Computed values

1. Sc2GeN(10-10) surface [#194], 13.9 Å film: r2SCAN density of states within about 0.2 eV of the Fermi level 0.379 states/eV per atom
2. Sc3PdGa2(1 0 1) surface [#123], 6.3 Å film: HISS density of states within about 0.2 eV of the Fermi level 0.547 states/eV per atom
3. Cu2Ni3Ge2(10-11) surface [#166], 10.1 Å film: HSE06 density of states within about 0.2 eV of the Fermi level 0.397 states/eV per atom
4. HfZr2CN2 [I4/mmm], (100) surface, 9.7 Å film: MS0 density of states within about 0.2 eV of the Fermi level 0.384 states/eV per atom